Calculated properties

Crystal & Symmetry & System & Method & Remark & Result \\
\hline
amorphous InGaO_x (In/Ga = 1/1) & - & O atom (bonded to 1 In and 2 Ga; 1.92 Å from the defect) at an O vacancy holding two H (charge +2; as one H on metal and a hydroxyl; the missing O was bonded to 2 In and 2 Ga; nearest metals Ga at 2.0 Å, In at 2.3 Å, Ga at 2.3 Å, In at 3.0 Å and In at 3.3 Å) & DFT-r2SCAN & not checked against measurements; a learned potential made the glass; without the cell's charged background, about 0.2 eV higher per unit of positive charge; with the core hole its sign may differ & O 1s binding energy shift without final-state effects, relative to the O average in the defect-free film 0.02 eV; initial-state O 1s core-level shift (CLS) from the same atom's binding energy in the pristine structure 0.34 eV \\
gaseous Sn(OH)(OiPr) & - & name: hydroxo(isopropoxo)tin & G0W0@ωB97X-D3(BJ)//ωB97X-D3(BJ) & not checked against measurements & IE of occupied level 2, numbered from the top with degenerate levels merged 10.0 eV; IE of occupied level 3, numbered from the top with degenerate levels merged 11.1 eV; IE of occupied level 4, numbered from the top with degenerate levels merged 11.4 eV; IE of occupied level 5, numbered from the top with degenerate levels merged 12.2 eV; IE of occupied level 6, numbered from the top with degenerate levels merged 12.8 eV; IE of occupied level 7, numbered from the top with degenerate levels merged 13.1 eV \\
the gas-phase dissociative ionization e⁻ + BCl(NMe2) → BCl + NMe2⁺ (rearranged) + 2 e⁻ & - & - & PBE0-D3(BJ)//ωB97X-D3(BJ) & not checked against measurements & thermodynamic threshold energy at 0 K 9.78 eV \\
Ir(CH₃C(O)CHC(CH₂)O)(CO)₂/Ir(100) & - & - & optB88-vdW//rev-vdW-DF2 & the same calculation in rev-vdW-DF2 missed its lab check & ΔEf [Ir(s), CH₄(g), H₂O(g), H₂(g) reference] 5.80 eV \\
oxygen vacancy (V_O) close to the interface between amorphous HfO₂ and amorphous SiO₂ & - & a-SiO₂ side of interface 1, d = 0.8 Å & DFT-r2SCAN & one site in one model; a metastable level in HSE06; a nearby site is lower; a lower state of another sort isn't counted; the same calculation in HSE06 missed its lab check & (+2/+1) charge transition level above the VBM of amorphous HfO₂ 1.64 eV \\
Ta(NH₂)I₄_ad + H_ad → Ta(NH₂)I₃_ad + HI_ad on TaN(10-11) (ε phase, N-terminated) & - & - & rev-vdW-DF2 & this method missed its lab check; the barrier may be far too high, as the path may not begin at the reactant's lowest pose; no saddle, and the path may rise further & top of the proposed energy profile, referenced to the individually adsorbed reactants 2.28 eV \\
amorphous HfO2 with 6.7 OH per nm² & - & N atom (bonded to 2 C and Mo, and to Hf of the surface) of intact adsorbed Mo(NMe2)4, coverage 0.84 per nm² & HSE06 ΔSCF on r2SCAN+rVV10 geometries & its lab check passed, but had no case like this; one small patch, and a learned potential made the glass; a lower magnetic state wasn't used; at best metastable, as a reacted form is lower & binding energy Eb of the nitrogen 1s level with respect to the vacuum level of the surface without adsorbates (calibrated to one measured line) 402.31 eV \\
WSi2 & I4/mmm & Bi on Si's site, rich limits set by the pure elements or spontaneous vacancies, ignoring other compounds & optB86b-vdW on r2SCAN geometries & not checked against measurements; may not be converged with the cell's size & solution energy of Bi under W-rich conditions, relative to bulk Bi 3.88 eV; solution energy of Bi under Si-rich conditions, relative to bulk Bi 4.34 eV \\
the gas-phase dissociation Y(NEtMe)2(OH) → Y(NEtMe)2 + OH & - & - & B2GP-PLYP-D3(BJ)//ωB97X-D3(BJ) & not checked against measurements & energy required to break the bond at T = 0 K 5.41 eV \\
(001) SnF₄ & - & ligand transfer F* + GeCl4 → Cl* + GeFCl3, which hands Cl to a top Sn atom (originally bonded to 6 F), A = 1.65 nm² per surface cell & r2SCAN+rVV10 & - & Bader charge on the reacting Sn atom in the transition state 2.77 e; Bader charge on the reacting F atom in the transition state -0.73 e; Bader charge on the reacting Ge atom in the transition state 2.04 e; Bader charge on the reacting Cl atom in the transition state -0.46 e \\
TaBr₅(a) → TaBr₄(a) + Br(a) on Si-terminated TaSi₂(10-12) predosed to a coverage of 13.8 H atoms/nm² & - & lateral cell area: 1.53 nm² & RPBE//rev-vdW-DF2 & it binds differently on the clean surface & ETS(covered) − ETS(clean), both relative to the gas phase 0.89 eV \\
Ru/graphene (single adatom) at 1.5% biaxial tension & - & - & transition-state theory on rev-vdW-DF2 with r2SCAN+rVV10's prefactor & the same calculation in r2SCAN+rVV10 missed its lab check on barriers & Γ_hop per path in the easiest direction at 25 °C 51 s⁻¹; Γ_hop per path in the easiest direction at 100 °C 9700 s⁻¹; Γ_hop per path in the easiest direction at 250 °C 3.9e+06 s⁻¹; Γ_hop per path in the easiest direction at 400 °C 1.1e+08 s⁻¹ \\
dangling bond on a Ge atom back-bonded to three Ge atoms, with H added, near the interface between GeO₂ and Ge(110) & - & 0.9 Å from interface 1 on the Ge side & HISS & one site in one model; a lower structure may be missing; not checked against measurements & passivation energy relative to H₂ molecules (negative if exothermic) with the Fermi level at Ge midgap -0.85 eV \\
HfN & Fm-3m & I diffusing interstitially, at the energy minimum I displaces one N atom and sits on its lattice site & r2SCAN+rVV10 on rescaled r2SCAN geometries & not checked against measurements; the lowest interstitial has a host atom off its site, which may take a high barrier to reach; the small cell strains the interstitial, raising its energy; the small cell strains the saddle, raising its energy; a lower path may have been missed; reaching this path from the most stable site may cost more & migration energy for three-dimensional diffusion excluding zero-point energy 3.59 eV; ZPE-corrected 3D migration barrier (ZPE from r2SCAN) 3.57 eV \\
AlH(CH₃)₂(ads) on (Al,Rh)-terminated RhAl(110) with preadsorbed Al (15.8 nm⁻²) & - & lateral cell area: 1.01 nm² & optB88-vdW//rev-vdW-DF2 & the same calculation in rev-vdW-DF2 missed its lab check on clean surfaces & adsorption energy, with more negative values meaning stronger binding -1.56 eV \\
monoclinic ZrO2 & P21/c & In on Zr's site, charge 0, spin 1/2, about C1 symmetry, nucleus: O with 2 Zr at 2.04 to 2.11 Å and 1 In at 2.10 Å, 2.72 Å from the atom with the most spin & DFT-HSE06 & a lower, rearranged state exists & p-orbital spin population in the atom's PAW sphere 0.027 electrons \\